Computed values

compound	symmetry	system	functional	remark	result
CHCN adsorbed on Al/Cu-terminated θ-CuAl2(101)	-	-	optB88-vdW//rev-vdW-DF2	the same calculation in rev-vdW-DF2 missed its lab check	ΔEf (vs. CH₄(g), NH₃(g), H₂(g)) 2.88 eV
amorphous Ga-Zn oxide (Ga:Zn = 1:1)	-	O atom (bonded to 2 Ga and 1 Zn; 3.80 Å from the defect) at an O vacancy (charge 0; the missing O was bonded to 1 Ga and 2 Zn; nearest metals Ga at 1.4 Å, Zn at 1.5 Å, Zn at 1.8 Å, Ga at 3.3 Å and Ga at 3.4 Å)	r²SCAN	not checked against measurements; a learned potential made the glass; with the core hole its sign may differ	initial-state O 1s core-level shift (CLS) from the mean O binding energy in the defect-free film 0.23 eV; change in the atom's initial-state O 1s binding energy on introducing the defect -0.02 eV
aqueous oxidation of the Si-H bond of Si(OH)3-H by peracetic acid with HF	-	microsolvated by 3 additional waters, 1 M etchant with its components preassociated, oxidation via a stepwise route	ωB97M-V/SMD//B3LYP-D4	this method missed its lab check	Gibbs energy change ΔG for forming the prereaction complex from the separated reactants at 25 °C 16.9 kJ mol⁻¹; ΔG‡(TS1) relative to separated reactants (Si–O formation + 2 H transfers, 25 °C) 68.1 kJ mol⁻¹; G_rel of the intermediate (adduct, 25 °C, separated reactants as reference) 63.2 kJ mol⁻¹; ΔG(isolated reactants → TS2) at 25 °C (H-O forms while Si-H and O-O break in TS2) 103.3 kJ mol⁻¹; product-complex free energy at 25 °C, referenced to the free reactants -458.1 kJ mol⁻¹
SiFN(CH₃)₂(a) → N(CH₃)₂(a) + SiF(a), CoSi₂(110), Co/Si termination	-	-	r2SCAN+rVV10//rev-vdW-DF2	the same calculation in rev-vdW-DF2 missed its lab check; the surface itself rearranges	activation energy (Ea) relative to the adsorbed reactant state 0.53 eV
SiH₂Cl₂(a) → SiHCl₂(a) + H(a) on Si-terminated t-WSi₂(112) predosed to a coverage of 6.4 Br atoms/nm²	-	surface cell area 1.24 nm²	r2SCAN+rVV10//rev-vdW-DF2	the same calculation in rev-vdW-DF2 missed its lab check on clean surfaces' barriers; the layer has a lower arrangement that the search missed; the barrier may be too high, as the path starts above the reactants' lowest state; the surface itself rearranges; the layer rearranges into a higher form than its reference, and a lower one may exist; it binds differently on the clean surface	ΔΔE_TS (covered − clean, each vs. gas phase) 1.51 eV
EtCp* → cyclo[C(CHCH₃)CHCHCHCH]* + H* on Rh(100)	-	-	harmonic transition-state theory on rev-vdW-DF2	this method missed its lab check on barriers	log₁₀ of the forward rate constant kf (s⁻¹) at 200 °C 11.1; log₁₀ of the forward rate constant kf (s⁻¹) at 300 °C 11.3; log₁₀ of the forward rate constant kf (s⁻¹) at 400 °C 11.4; common logarithm of the rate constant of the back reaction in s⁻¹ per site, at 300 °C and unit coverages 6.7
H₃PO₄-assisted hydrolysis of the Si-O bond of SiF₃-OH in aqueous solution	-	microsolvated by 3 extra waters, 1 mol/L etchant, associative route	ωB97M-V/C-PCM//B3LYP-D4	this method missed its lab check	free energy of the Si–O bond-breaking transition state TS4 relative to the isolated reactants at 25 °C 32.3 kJ mol⁻¹; product-complex free energy at 25 °C, referenced to the free reactants 10.5 kJ mol⁻¹
reaction 4 [Al(N(CH3)2)3]2(g) + TaBr5(g) → Al3Ta(s) + 5 Al(N(CH3)2)2Br(g) + 7 HN(CH3)2(g) + 7 CH3NCH2(g)	-	-	ωB97M-V with measured sublimation enthalpies and rev-vdW-DF2's formation energy of the solid	this method missed its lab check	reaction enthalpy at 298 K 16.74 eV
clean Cu(100) single-crystal surface	-	ordered monolayer of the sulfonic acid C6H6O3S (R-SO3H → RSO3* + ½ H2, R = phenyl), coverage 3.94 molecules nm⁻², 2 per surface cell	rev-vdW-DF2	-	average number of bonds between adsorbate and surface, Nb 4 per molecule; mean bond length between adsorbate O and surface Cu 2.20 Å
hydroxylated α-Al2O3(0001), with 15.3 bridging OH per nm²	-	V atom (in C6H14O3V; bonded to 3 O, and to O of the surface) of the adsorbed product of the step O-H* + VO(OiPr)3 → O-VO(OiPr)2* + iPrOH, coverage 0.73 per nm²	HSE06 ΔSCF on r2SCAN+rVV10 geometries	its lab check passed, but had no case like this; its calibration, in a metal, may not carry over; the product may have lower forms; less sure, as electrons probably drifted into a level that the hole pulls down; less sure for a transition metal in a compound	EB(V 2p3/2) (adsorbate-free surface E_vac = 0, calibrated to one experimental line) 521.48 eV
a-In–Ga–Zn–O with cation ratio In:Ga:Zn = 2:1:2	-	Zn atom (bonded to 4 O; 3.64 Å from the defect) at an O vacancy with one H 3.5 Å away (charge -1; as H on metal; the missing O was bonded to 1 In, 1 Ga and 1 Zn; the metals nearest to the vacant site are Zn at 1.7 Å, In at 1.9 Å, In at 2.4 Å, Zn at 3.3 Å and In at 3.4 Å)	r²SCAN	such values missed their lab check; a learned potential made the glass; it may ionize in a larger cell; metals trap two of the electrons, and in HSE06 such forms are almost never as stable as charge +1	⁶⁷Zn quadrupolar coupling constant C_Q 25.6 MHz; ηQ 0.63
the product complex of the gas-phase protolysis Hf(N(CH3)2)4 + CH3CH(CH3)OH → Hf(CH3CH(CH3)O)(N(CH3)2)3 + HN(CH3)2	-	singlet	ωB97M-V//ωB97X-D3(BJ)	not checked against measurements	H_rel (298 K, separated reactants as zero) -147.7 kJ mol⁻¹
polar orthorhombic HfO₂	Pca2₁	Ta_Hf defect, charge -1, spin 1, about C1 symmetry, nucleus: O with 3 Hf at 2.03 to 2.14 Å, 3.54 Å from the atom with the most spin	PBEsol on HSE06 geometries	the electron may be partly the host's own	¹⁷O hyperfine coupling (Axx + Ayy + Azz)/3 -5.37 MHz; axial component of the ¹⁷O hyperfine tensor, (A∥ − A_iso)/2 -0.96 MHz; nuclear quadrupole coupling constant of ¹⁷O 1.41 MHz; Voronoi atomic spin population ρ 0.027 electrons
a-In–Ga–Zn–O with cation ratio In:Ga:Zn = 5:1:6	-	Ga atom (bonded to 3 O; to 4 O without the defect; 1.53 Å from the defect) at an O vacancy holding one H (charge -1; as H on metal; the missing O was bonded to 1 In, 1 Ga and 2 Zn; nearest metals Ga at 1.5 Å, Zn at 1.9 Å, In at 2.0 Å, Zn at 2.7 Å and Zn at 2.8 Å)	r²SCAN	not checked against measurements; a learned potential made the glass; it may ionize in a larger cell; metals trap two of the electrons, and in HSE06 such forms are almost never as stable as charge +1; without the cell's charged background, about 0.2 eV higher per unit of positive charge; with the core hole its sign may differ	initial-state Ga 1s core-level shift (CLS) from the mean Ga binding energy in the defect-free film 0.14 eV; change in the atom's initial-state Ga 1s binding energy on introducing the defect 0.31 eV
amorphous In-Ga-Zn oxide (In:Ga:Zn = 2:3:1)	-	mean spectrum of 8 random O atoms, defect-free, quenched sample 8, 1 eV broadening, energy scale calibrated to ZnO's measured peak	LAK with a full core hole on r2SCAN geometries	not checked against measurements; a learned potential made the glass	O K-edge XAS cross section at the maximum of the sole peak 0.97 Mb
amorphous indium gallium oxide with an atomic In:Ga ratio of 3:1	-	O atom (bonded to 4 In; 3.13 Å from the defect) at an O vacancy (charge +2; the missing O was bonded to 3 In and 1 Ga; nearest metals In at 2.1 Å, Ga at 2.4 Å, In at 2.5 Å, In at 2.7 Å and Ga at 3.3 Å)	r²SCAN	such values missed their lab check; a learned potential made the glass	¹⁷O quadrupole coupling C_Q (eQV_zz/h) -2.97 MHz; ηQ 0.47
baddeleyite (ZrO₂)	-	Ag_Zr defect, total magnetic moment 0 μB for q = -1 and 1 μB for q = -2	r²SCAN	the host also self-traps holes; such barriers missed their lab check, and real ones can be far lower	classical h⁺ capture barrier (CCD curve crossing, q_initial = -2) 0.12 eV; nonradiative hole capture barrier in the Marcus approximation, charge state -2 before capture 0.07 eV
In on P's site near the interface of Al2O3 on In-terminated InP(001)	-	1.1 Å into the InP from interface 2, the lower cation-terminated (001) face of InP against Al2O3, at a site bonded to 4 In	HSE06	one site in one model; includes a wider rearrangement of the stack; this method missed its lab check; includes rebonding	defect level above the InP VBM for a change of charge from -1 to 0 with atoms frozen in the initial-state geometry 0.81 eV; Franck-Condon shift in the final state of the -1 → 0 charge transition 0.51 eV; ΔQ between the relaxed geometries of charge states 0 and -1 12.8 amu^½ Å
gaseous GaH2(hmds)	-	name: (bis(trimethylsilyl)amido)dihydridogallium	ωB97M-V//ωB97X-D3(BJ)	-	nitrogen 2p content of the orbital vacated by vertical electron removal 60 %; carbon 2p content of the orbital vacated by vertical electron removal 24 %; gallium 4p content of the orbital vacated by vertical electron removal 5 %; r_rms of the orbital vacated on vertical ionisation 2.0 Å
an extra B atom in amorphous Ti42Si8N50	-	mean over cells, at the most stable site	r²SCAN	a most stable site has a host atom moved to another place, and a lower one may have been missed; a learned potential made the glass	distance from B to the nearest host atom 1.61 Å; coordination of B 6
amorphous In-Ga-Zn oxide (In:Ga:Zn = 2:1:1)	-	O atom (bonded to 1 In, 1 Ga and 2 Zn; 2.96 Å from the defect) at an O vacancy holding one H (charge -1; as H on metal; the missing O was bonded to 3 In and 1 Zn; nearest metals In at 1.8 Å, In at 2.1 Å, Zn at 2.2 Å, In at 2.3 Å and Ga at 3.2 Å)	LAK on r2SCAN geometries	such values missed their lab check; a learned potential made the glass; it may ionize in a larger cell; metals trap two of the electrons, and in HSE06 such forms are almost never as stable as charge +1	¹⁷O quadrupole coupling C_Q (eQV_zz/h) -2.68 MHz
W	Im3̄m	randomly placed V atoms on W sites, 25.0 defects per 100 lattice sites	GGA-PBEsol	-	DOS at EF 0.41 states/(eV atom)
a-In–Ga–Zn–O with cation ratio In:Ga:Zn = 1:2:1	-	H atom (of a hydroxyl; nearest O at 0.990 and 1.73 Å; its O has Ga at 1.95 Å (which has 5 O), Zn at 1.97 Å (4 O)) at interstitial H (charge +1; as a hydroxyl; nearest metals Zn at 2.2 Å, Zn at 2.6 Å, Ga at 2.7 Å, Ga at 2.8 Å and In at 2.9 Å)	r²SCAN	such values missed their lab check, which had only other elements; a learned potential made the glass	²H QCC (C_Q) 0.212 MHz; ηQ 0.05
gas-phase ligand exchange Ru(acac)3 + BH3 → RuH(acac)2 + BH2OC(CH3)(CHC(CH3)(O))	-	acac: acetylacetonate	transition-state theory with Eckart tunneling on ωB97M-V//ωB97X-D3(BJ)	not checked against measurements; overstated, as the saddle lies below the reactants	decadic logarithm of the reaction rate constant in cm³ per molecule per second at 100 °C in the high-pressure limit -12.5; decadic logarithm of the reaction rate constant in cm³ per molecule per second at 200 °C in the high-pressure limit -12.9; decadic logarithm of the reaction rate constant in cm³ per molecule per second at 300 °C in the high-pressure limit -13.1; decadic logarithm of the reaction rate constant in cm³ per molecule per second at 400 °C in the high-pressure limit -13.3